DFT results

At the r2SCAN level, Sr4Cu2WMoO12 (P4/m) shows an electron density of states mass of 3.3 m_e, an effective density of conduction states at 300 K of 1.5e+20 per cm³, a distance to the next conduction band of its spin of 0.14 eV, a hole mass of 1.2 m_e, a hole density of states mass of 4.0 m_e and an effective density of valence states at 300 K of 2e+20 per cm³.
At the r2SCAN+rVV10 level, Pt(NH3)4Cl2·4NH3 (P21/c) shows an electron density of states mass of 0.54 m_e, an effective density of conduction states at 300 K of 1e+19 per cm³, a distance to the next conduction band of 0.27 eV, a hole density of states mass of 21 m_e, an effective density of valence states at 300 K of 2.5e+21 per cm³ and a distance to the next valence band of 0.00 eV.
According to r2SCAN, monoclinic H1 S2 Y1 (P21/m) has an electron density of states mass of 1.2 m_e, an effective density of conduction states at 300 K of 3.1e+19 per cm³, a distance to the next conduction band of 0.88 eV, a hole mass of 0.77 m_e, a hole density of states mass of 1.3 m_e and an effective density of valence states at 300 K of 3.7e+19 per cm³.
According to r2SCAN+rVV10, C3H8CaNO7P (P21) has an electron density of states mass of 3.6 m_e, an effective density of conduction states at 300 K of 1.7e+20 per cm³, a distance to the next conduction band of 0.00 eV, a hole mass of 9.7 m_e, a hole density of states mass of 13 m_e and an effective density of valence states at 300 K of 1.1e+21 per cm³.
According to r2SCAN, orthorhombic Ge1 Na2 P2 (Ibam) has an electron density of states mass of 1.1 m_e, an effective density of conduction states at 300 K of 2.8e+19 per cm³, a distance to the next conduction band of 1.28 eV, a hole mass of 1.5 m_e, a hole density of states mass of 2.8 m_e and an effective density of valence states at 300 K of 1.2e+20 per cm³.
According to r2SCAN, monoclinic O6 Sn1 Sr2 Ti1 (C2/m) has an electron density of states mass of 1.4 m_e, an effective density of conduction states at 300 K of 4.3e+19 per cm³, a distance to the next conduction band of 0.01 eV, a hole mass of 1.8 m_e, a hole density of states mass of 5.1 m_e and an effective density of valence states at 300 K of 2.9e+20 per cm³.
According to r2SCAN, LaMoN3 (R3c) has an electron density of states mass of 4.5 m_e, an effective density of conduction states at 300 K of 2.4e+20 per cm³, a distance to the next conduction band of 0.00 eV, a hole mass of 1.3 m_e, a hole density of states mass of 2.8 m_e and an effective density of valence states at 300 K of 1.2e+20 per cm³.
According to r2SCAN, CmZn3As3 (R-3) has an electron density of states mass of 0.65 m_e, an effective density of conduction states at 300 K of 1.3e+19 per cm³, a distance to the next conduction band of its spin of 0.06 eV, a hole mass of 0.45 m_e, a hole density of states mass of 0.73 m_e and an effective density of valence states at 300 K of 1.6e+19 per cm³.
At the r2SCAN+rVV10 level, monoclinic Dy1 Na3 Te6 Tm2 (C2/m) shows an electron density of states mass of 1.3 m_e, an effective density of conduction states at 300 K of 3.7e+19 per cm³, a distance to the next conduction band of 0.31 eV, a hole mass of 0.50 m_e, a hole density of states mass of 1.1 m_e and an effective density of valence states at 300 K of 2.7e+19 per cm³.
At the r2SCAN+rVV10 level, monoclinic C4H8F4O2Te (C2/c) shows an electron density of states mass of 21 m_e, an effective density of conduction states at 300 K of 2.4e+21 per cm³, a distance to the next conduction band of 0.00 eV, a hole mass of 2.2 m_e, a hole density of states mass of 2.3 m_e and an effective density of valence states at 300 K of 8.5e+19 per cm³.
According to r2SCAN, monoclinic B1 H6 N2 Na1 (P21/c) has an electron density of states mass of 2.2 m_e, an effective density of conduction states at 300 K of 8.4e+19 per cm³, a distance to the next conduction band of 0.35 eV, a hole mass of 10 m_e, a hole density of states mass of 14 m_e and an effective density of valence states at 300 K of 1.4e+21 per cm³.
At the r2SCAN level, monoclinic Ce1 O8 Pb1 Sr4 (P2/m) shows an electron density of states mass of 1.0 m_e, an effective density of conduction states at 300 K of 2.7e+19 per cm³, a distance to the next conduction band of 0.44 eV, a hole mass of 6.4 m_e, a hole density of states mass of 5.9 m_e and an effective density of valence states at 300 K of 3.6e+20 per cm³.
At the r2SCAN+U level, NaUI6 (C2) shows an electron density of states mass of 8.2 m_e, an effective density of conduction states at 300 K of 5.9e+20 per cm³, a distance to the next conduction band of its spin of 0.00 eV, a hole mass of 2.0 m_e, a hole density of states mass of 2.5 m_e and an effective density of valence states at 300 K of 1e+20 per cm³.
At the r2SCAN level, monoclinic Au2 Cu1 F8 (P21/c) shows an electron density of states mass of 9.2 m_e, an effective density of conduction states at 300 K of 7e+20 per cm³, a distance to the next conduction band of its spin of 0.00 eV, a distance to the conduction bottom of the other spin of 0.72 eV, a hole mass of 15 m_e and a hole density of states mass of 7.4 m_e.
At the r2SCAN level, monoclinic Na2C2O4N8·3H2O (C2) shows an electron density of states mass of 30 m_e, an effective density of conduction states at 300 K of 4e+21 per cm³, a distance to the next conduction band of 0.55 eV, a hole mass of 43 m_e, a hole density of states mass of 21 m_e and an effective density of valence states at 300 K of 2.3e+21 per cm³.
According to r2SCAN, CaSnO3 (P21/c) has an electron density of states mass of 0.38 m_e, an effective density of conduction states at 300 K of 5.9e+18 per cm³, a distance to the next conduction band of 2.58 eV, a hole mass of 4.9 m_e, a hole density of states mass of 10 m_e and an effective density of valence states at 300 K of 8.2e+20 per cm³.
At the r2SCAN+U+rVV10 level, tetragonal Br7 Mn2 Rb3 (I4/mmm) shows an electron density of states mass of 0.44 m_e, an effective density of conduction states at 300 K of 7.4e+18 per cm³, a distance to the next conduction band of its spin of 0.12 eV, a hole mass of 3.9 m_e, a hole density of states mass of 5.3 m_e and an effective density of valence states at 300 K of 3.1e+20 per cm³.
At the r2SCAN+rVV10 level, rhombohedral Br8 In2 Na1 Tl1 (R32) shows an electron density of states mass of 0.67 m_e, an effective density of conduction states at 300 K of 1.4e+19 per cm³, a distance to the next conduction band of 0.37 eV, a hole mass of 2.5 m_e, a hole density of states mass of 2.9 m_e and an effective density of valence states at 300 K of 1.3e+20 per cm³.
At the r2SCAN+U level, rhombohedral Cl6 Rb1 Tl2 U1 (R3) shows an electron density of states mass of 2.6 m_e, an effective density of conduction states at 300 K of 1.1e+20 per cm³, a distance to the next conduction band of its spin of 0.14 eV, a distance to the conduction bottom of the other spin of 0.04 eV, a hole density of states mass of 23 m_e and an effective density of valence states at 300 K of 2.8e+21 per cm³.
According to r2SCAN+rVV10, rhombohedral Cl6 Cs4 Ge1 (R-3c) has an electron density of states mass of 1.1 m_e, an effective density of conduction states at 300 K of 2.9e+19 per cm³, a distance to the next conduction band of 0.26 eV, a hole mass of 8.6 m_e, a hole density of states mass of 9.9 m_e and an effective density of valence states at 300 K of 7.8e+20 per cm³.
At the r2SCAN+rVV10 level, orthorhombic Na2 Se4 U1 (Cmmm) shows an electron density of states mass of 10 m_e, an effective density of conduction states at 300 K of 8.2e+20 per cm³, a distance to the next conduction band of 0.05 eV, a hole mass of 1.6 m_e, a hole density of states mass of 1.7 m_e and an effective density of valence states at 300 K of 5.5e+19 per cm³.
According to r2SCAN+rVV10, Rb3TeF (Pm-3m) has an electron density of states mass of 0.27 m_e, an effective density of conduction states at 300 K of 3.6e+18 per cm³, a distance to the next conduction band of 0.50 eV, a hole mass of 1.3 m_e, a hole density of states mass of 2.7 m_e and an effective density of valence states at 300 K of 1.1e+20 per cm³.
According to r2SCAN+U+rVV10, AgFeBr4 (P-42c) has an electron density of states mass of 20 m_e, an effective density of conduction states at 300 K of 2.3e+21 per cm³, a distance to the next conduction band of its spin of 0.00 eV, a hole mass of 3.5 m_e, a hole density of states mass of 3.4 m_e and an effective density of valence states at 300 K of 1.6e+20 per cm³.
According to r2SCAN, tetragonal Ag1 Au1 Cs2 H6 (I4/mmm) has an electron density of states mass of 2.7 m_e, an effective density of conduction states at 300 K of 1.1e+20 per cm³, a distance to the next conduction band of 1.12 eV, a hole mass of 0.67 m_e, a hole density of states mass of 1.9 m_e and an effective density of valence states at 300 K of 6.4e+19 per cm³.
At the r2SCAN+rVV10 level, AuIn5Se8 (P-42m) shows an electron density of states mass of 0.10 m_e, an effective density of conduction states at 300 K of 8.5e+17 per cm³, a distance to the next conduction band of 1.22 eV, a hole mass of 1.5 m_e, a hole density of states mass of 5.4 m_e and an effective density of valence states at 300 K of 3.1e+20 per cm³.
At the r2SCAN level, rhombohedral Ag1 F6 V1 (R-3m) shows an electron density of states mass of 19 m_e, an effective density of conduction states at 300 K of 2e+21 per cm³, a distance to the next conduction band of 0.00 eV, a hole mass of 6.4 m_e, a hole density of states mass of 22 m_e and an effective density of valence states at 300 K of 2.6e+21 per cm³.
At the r2SCAN+rVV10 level, monoclinic Na(CH4ON2)Cl·H2O (C2) shows an electron density of states mass of 0.58 m_e, an effective density of conduction states at 300 K of 1.1e+19 per cm³, a distance to the next conduction band of 1.11 eV, a hole mass of 5.3 m_e, a hole density of states mass of 9.2 m_e and an effective density of valence states at 300 K of 7e+20 per cm³.
At the r2SCAN+rVV10 level, triclinic F1 Se1 (P1) shows an electron density of states mass of 1.4 m_e, an effective density of conduction states at 300 K of 4.1e+19 per cm³, a distance to the next conduction band of 1.09 eV, a hole mass of 1.1 m_e, a hole density of states mass of 2.9 m_e and an effective density of valence states at 300 K of 1.2e+20 per cm³.
At the r2SCAN+U+rVV10 level, tetragonal Br4 Co1 Li1 Na1 (I-4) shows an electron density of states mass of 15 m_e, an effective density of conduction states at 300 K of 1.4e+21 per cm³, a distance to the next conduction band of its spin of 0.00 eV, a distance to the conduction bottom of the other spin of 1.31 eV, a hole mass of 2.1 m_e and a hole density of states mass of 1.3 m_e.
According to r2SCAN+U, monoclinic Cu1 F6 Li2 Ni1 (P21/c) has an electron density of states mass of 15 m_e, an effective density of conduction states at 300 K of 1.5e+21 per cm³, a distance to the next conduction band of its spin of 2.59 eV, a hole density of states mass of 26 m_e, an effective density of valence states at 300 K of 3.4e+21 per cm³ and a distance to the next valence band of its spin of 0.52 eV.
According to r2SCAN+rVV10, Rb3Ho2BiS6 (C2/m) has an electron density of states mass of 1.3 m_e, an effective density of conduction states at 300 K of 3.6e+19 per cm³, a distance to the next conduction band of 0.37 eV, a hole mass of 1.5 m_e, a hole density of states mass of 6.0 m_e and an effective density of valence states at 300 K of 3.7e+20 per cm³.
According to r2SCAN+rVV10, Li2BeI4 (I-42m) has an electron density of states mass of 0.53 m_e, an effective density of conduction states at 300 K of 9.8e+18 per cm³, a distance to the next conduction band of 0.35 eV, a hole mass of 3.0 m_e, a hole density of states mass of 8.7 m_e and an effective density of valence states at 300 K of 6.5e+20 per cm³.